Computed values

GeSiC2 (space group P-4m2, #115), biaxially strained by -2.25% in the (001) plane; GW (G0W0@LDA); calculated smallest direct gap: 2.804 eV